Computed values

## ScRuAl [P-6m2, hexagonal]
r²SCAN results
enthalpy of formation: -0.50 eV per atom